Computed values

Hf₂Si (space group Pnma)
functional: DFT (r2SCAN)
unscreened plasma energy of free electrons: 3.25 eV
least unscreened plasma energy over polarisations: 3.05 eV
lowest plasmon: 17.67 eV
sunlight absorbed by an opaque piece: 43 %
daylight through a 10 nm film: 19 %
width of hyperbolic range: 0.00 eV

Ni₂MgY₂ (space group Cmmm)
functional: DFT (r2SCAN)
unscreened plasma energy of free electrons: 3.98 eV
least unscreened plasma energy over polarisations: 3.46 eV
lowest plasmon: 11.78 eV
plasmonic quality −ε1/ε2 at 633 nm: 0.32
sunlight absorbed by an opaque piece: 39 %
daylight through a 10 nm film: 29 %

Pt₇Rh₂La₃ (space group R3̄m)
functional: DFT (r2SCAN)
unscreened plasma energy of free electrons: 2.82 eV
least unscreened plasma energy over polarisations: 2.16 eV
plasmonic quality −ε1/ε2 at 633 nm: 0.21
sunlight absorbed by an opaque piece: 38 %
daylight through a 10 nm film: 19 %
width of hyperbolic range: 0.00 eV

Rh₇Tb₄Sb₆ (space group Im3̄m)
functional: DFT (r2SCAN)
unscreened plasma energy of free electrons: 2.48 eV
lowest plasmon: 15.81 eV
plasmonic quality −ε1/ε2 at 633 nm: 0.04
sunlight absorbed by an opaque piece: 48 %
daylight through a 10 nm film: 28 %
mean interband ε2 from 800 to 2500 nm: 31

Pd (space group Im-3m)
functional: DFT (r2SCAN)
unscreened plasma energy of free electrons: 8.28 eV
lowest plasmon: 7.68 eV
plasmonic quality −ε1/ε2 at 633 nm: 1.2
sunlight absorbed by an opaque piece: 23 %
daylight through a 10 nm film: 28 %
mean interband ε2 from 800 to 2500 nm: 27
observed: Pd (Fm-3m): plasma energy = 5.5 eV

LaMg6In6 (space group Immm)
functional: DFT (r2SCAN)
unscreened plasma energy of free electrons: 4.50 eV
least unscreened plasma energy over polarisations: 3.94 eV
lowest plasmon: 11.41 eV
plasmonic quality −ε1/ε2 at 633 nm: 0.61
sunlight absorbed by an opaque piece: 26 %
daylight through a 10 nm film: 15 %

In₅Ag (space group P4/mmm)
functional: DFT (r2SCAN)
unscreened plasma energy of free electrons: 9.42 eV
least unscreened plasma energy over polarisations: 9.00 eV
lowest plasmon: 10.91 eV
plasmonic quality −ε1/ε2 at 633 nm: 2.5
sunlight absorbed by an opaque piece: 10 %
daylight through a 10 nm film: 16 %

Sc8Ru2In (space group Imm2)
functional: DFT (r2SCAN)
unscreened plasma energy of free electrons: 1.74 eV
least unscreened plasma energy over polarisations: 1.19 eV
lowest plasmon: 12.99 eV
sunlight absorbed by an opaque piece: 48 %
daylight through a 10 nm film: 22 %
width of hyperbolic range: 0.00 eV

Ga₂Ru₄CrSc (space group P4/mmm)
functional: DFT (r2SCAN)
unscreened plasma energy of free electrons: 3.46 eV
least unscreened plasma energy over polarisations: 2.81 eV
lowest plasmon: 16.78 eV
sunlight absorbed by an opaque piece: 41 %
daylight through a 10 nm film: 15 %
width of hyperbolic range: 0.00 eV

InAu₂Mg₄ (space group R3̄m)
functional: DFT (r2SCAN)
unscreened plasma energy of free electrons: 6.65 eV
least unscreened plasma energy over polarisations: 5.87 eV
lowest plasmon: 9.75 eV
plasmonic quality −ε1/ε2 at 633 nm: 0.70
sunlight absorbed by an opaque piece: 22 %
daylight through a 10 nm film: 18 %

InZrPd₂ (space group P6₃/mmc)
functional: DFT (r2SCAN)
unscreened plasma energy of free electrons: 4.57 eV
least unscreened plasma energy over polarisations: 4.01 eV
lowest plasmon: 12.30 eV
sunlight absorbed by an opaque piece: 48 %
daylight through a 10 nm film: 22 %
width of hyperbolic range: 0.00 eV

RuCo₄Sc (space group F4̄3m)
functional: DFT (r2SCAN)
unscreened plasma energy of free electrons: 3.50 eV
lowest plasmon: 9.56 eV
plasmonic quality −ε1/ε2 at 633 nm: 0.10
sunlight absorbed by an opaque piece: 37 %
daylight through a 10 nm film: 17 %
mean interband ε2 from 800 to 2500 nm: 54

ZnScLa₂O (space group P4/mmm)
functional: DFT (r2SCAN)
unscreened plasma energy of free electrons: 3.34 eV
least unscreened plasma energy over polarisations: 3.14 eV
lowest plasmon: 12.19 eV
plasmonic quality −ε1/ε2 at 633 nm: 0.11
sunlight absorbed by an opaque piece: 42 %
daylight through a 10 nm film: 24 %

Pt₃Y₂Si₂ (space group Pbam)
functional: DFT (r2SCAN)
unscreened plasma energy of free electrons: 2.40 eV
least unscreened plasma energy over polarisations: 1.92 eV
lowest plasmon: 15.64 eV
sunlight absorbed by an opaque piece: 52 %
daylight through a 10 nm film: 22 %
width of hyperbolic range: 0.02 eV

Sr6CuAg2 (space group C2/m)
functional: DFT (r2SCAN)
unscreened plasma energy of free electrons: 2.78 eV
least unscreened plasma energy over polarisations: 2.67 eV
lowest plasmon: 4.47 eV
width of clear window above plasmon: 0.00 eV
plasmonic quality −ε1/ε2 at 633 nm: 1.6
sunlight absorbed by an opaque piece: 32 %

ZnSc₂Ge₂ (space group P4/mbm)
functional: DFT (r2SCAN)
unscreened plasma energy of free electrons: 3.12 eV
least unscreened plasma energy over polarisations: 3.06 eV
lowest plasmon: 15.91 eV
sunlight absorbed by an opaque piece: 49 %
daylight through a 10 nm film: 22 %
width of hyperbolic range: 0.00 eV

Zn₄AgY (space group P6/mmm)
functional: DFT (r2SCAN)
unscreened plasma energy of free electrons: 5.88 eV
least unscreened plasma energy over polarisations: 5.52 eV
lowest plasmon: 12.73 eV
plasmonic quality −ε1/ε2 at 633 nm: 1.4
sunlight absorbed by an opaque piece: 30 %
daylight through a 10 nm film: 43 %

InY₄AsTe₂ (space group P2/m)
functional: r2SCAN+rVV10
unscreened plasma energy of free electrons: 2.36 eV
least unscreened plasma energy over polarisations: 2.16 eV
lowest plasmon: 15.32 eV
sunlight absorbed by an opaque piece: 60 %
daylight through a 10 nm film: 45 %
width of hyperbolic range: 0.00 eV

Pt₃Sc₂ (space group Fdd2)
functional: DFT (r2SCAN)
unscreened plasma energy of free electrons: 2.63 eV
least unscreened plasma energy over polarisations: 2.51 eV
lowest plasmon: 11.83 eV
sunlight absorbed by an opaque piece: 43 %
daylight through a 10 nm film: 18 %
width of hyperbolic range: 0.00 eV

SnNiGe (space group Pnma)
functional: DFT (r2SCAN)
unscreened plasma energy of free electrons: 5.54 eV
least unscreened plasma energy over polarisations: 5.37 eV
lowest plasmon: 16.05 eV
plasmonic quality −ε1/ε2 at 633 nm: 0.02
sunlight absorbed by an opaque piece: 37 %
daylight through a 10 nm film: 15 %

Co2IrSb6 (space group P-31m)
functional: DFT (r2SCAN)
unscreened plasma energy of free electrons: 3.17 eV
least unscreened plasma energy over polarisations: 3.08 eV
lowest plasmon: 17.29 eV
sunlight absorbed by an opaque piece: 47 %
daylight through a 10 nm film: 15 %
width of hyperbolic range: 0.00 eV

MgWRu2 (space group Fm-3m)
functional: DFT (r2SCAN)
unscreened plasma energy of free electrons: 2.26 eV
lowest plasmon: 20.41 eV
sunlight absorbed by an opaque piece: 42 %
daylight through a 10 nm film: 10 %
mean interband ε2 from 800 to 2500 nm: 25

LaIrAl (space group Pnma)
functional: DFT (r2SCAN)
unscreened plasma energy of free electrons: 2.99 eV
least unscreened plasma energy over polarisations: 2.70 eV
lowest plasmon: 14.44 eV
sunlight absorbed by an opaque piece: 48 %
daylight through a 10 nm film: 22 %
width of hyperbolic range: 0.00 eV

MnCuS₂ (space group Pmma)
functional: DFT (r2SCAN)
unscreened plasma energy of free electrons: 2.47 eV
least unscreened plasma energy over polarisations: 2.14 eV
lowest plasmon: 19.60 eV
sunlight absorbed by an opaque piece: 64 %
daylight through a 10 nm film: 56 %
width of hyperbolic range: 0.00 eV